r2SCAN+rVV10 run on BaLa₂Sb₂ (barium lanthanum antimonide) (space group P4/mbm) finished: Bader partial charge averaged over Ba sites = 0.78 e, Bader partial charge averaged over La sites = 1.32 e, Bader partial charge averaged over Sb sites = -1.71 e
r2SCAN+rVV10 run on Rb₂SnBr₂Cl₄ (space group I4/mmm) finished: Bader partial charge averaged over Rb sites = 0.88 e, Bader partial charge averaged over Sn sites = 2.02 e, Bader partial charge averaged over Br sites = -0.58 e, Bader partial charge averaged over Cl sites = -0.66 e
r2SCAN run on CaTi₄O₉ (calcium titanium oxide) (space group P4/n) finished: Bader partial charge averaged over Ca sites = 1.64 e, Bader partial charge averaged over Ti sites = 2.25 e, Bader partial charge averaged over O sites = -1.18 e
r2SCAN+rVV10 run on Cs₂SnSeS₂ (space group C2/m) finished: Bader partial charge averaged over Cs sites = 0.82 e, Bader partial charge averaged over Sn sites = 1.46 e, Bader partial charge averaged over Se sites = -0.97 e, Bader partial charge averaged over S sites = -1.06 e
r2SCAN+U run on MgCoCm₂O₆ (space group P2₁/c) finished: Bader partial charge averaged over Mg sites = 1.75 e, Bader partial charge averaged over Co sites = 1.68 e, Bader partial charge averaged over Cm sites = 2.13 e, Bader partial charge averaged over O sites = -1.28 e
r2SCAN run on intermetallic Tb₁₁Pd₄In₉ (space group Cmmm) finished: Bader partial charge averaged over Tb sites = 1.38 e, Bader partial charge averaged over Pd sites = -1.51 e, Bader partial charge averaged over In sites = -1.02 e
r2SCAN run on La₆AsO₁₂ (space group R-3) finished: Bader partial charge averaged over La sites = 2.13 e, Bader partial charge averaged over As sites = 2.80 e, Bader partial charge averaged over O sites = -1.30 e
r2SCAN+rVV10 run on C₁₁H₁₀CrO₃ (space group P2₁/m) finished: Bader partial charge averaged over Cr sites = 1.18 e, Bader partial charge averaged over H sites = 0.07 e, Bader partial charge averaged over C sites = 0.17 e, Bader partial charge averaged over O sites = -1.23 e
r2SCAN run on intermetallic Ag₁₀In₆Ga (space group P-31m) finished: Bader partial charge averaged over Ag sites = -0.19 e, Bader partial charge averaged over In sites = 0.34 e, Bader partial charge averaged over Ga sites = -0.12 e
r2SCAN+U run on CrSnO₂ (chromium tin oxide) (space group R-3m) finished: Bader partial charge averaged over Cr sites = 1.85 e, Bader partial charge averaged over Sn sites = 0.69 e, Bader partial charge averaged over O sites = -1.27 e
r2SCAN run on intermetallic V₂CrPt₉ (space group P4/mmm) finished: Bader partial charge averaged over V sites = 1.42 e, Bader partial charge averaged over Cr sites = 1.15 e, Bader partial charge averaged over Pt sites = -0.44 e
r2SCAN run on HfCuAl2 (space group Cmcm) finished: Bader partial charge averaged over Hf sites = 1.28 e, Bader partial charge averaged over Cu sites = -2.40 e, Bader partial charge averaged over Al sites = 0.56 e